DFT results

r2SCAN with semicore states predicts that a Zn atom (bonded to 4 O at 1.92 to 2.25 Å) in a-InGaZnO4 (low density, 5.53 g/cc) (quenched structure 6, no defects) (remark: such values missed their lab check; a learned potential made the glass) has a ⁶⁷Zn quadrupole coupling constant (C_Q) of 30.2 MHz.